1. clean Si(001)-(2×1) surface, εxx = εyy = −3.0%, reaction SiH2Cl2(g) → SiH2Cl* + Cl* (dissociative adsorption; the two halves go to the two atoms of one dimer) at whichever two nearby dimer atoms give the lowest path (bare Si and bare Si), 2.22 nm² cell: HSE06-D3(BJ)//r2SCAN+rVV10 (remark: r2SCAN+rVV10 missed its lab check on barriers) Ea from the adsorbed state 0.12 eV, relative energy of the transition state (zero = separated reactants) -0.49 eV, reverse barrier 1.99 eV, overall barrier height, largest energy difference between any state and a later, higher one 0.12 eV
2. α-cristobalite SiO2(101) with a single-silanol density of 4.9 × 10^14 cm⁻², etch step (*CH2)(*O)2SiF + H(g) → (*O)2SiF• + *CH3 (H• breaking the Si-C back bond, from the C side; CH2 in place of one of the site's O neighbours), 1.63 nm² cell: ωB97M-V//r2SCAN+rVV10 (remark: r2SCAN+rVV10 missed its lab check on barriers; semilocal DFT tends to lower or remove radicals' barriers) Ea from the adsorbed state 1.45 eV, apparent activation barrier relative to the separated reactants 1.50 eV, maximum energy climb along the reaction path, from any state to a later one 1.50 eV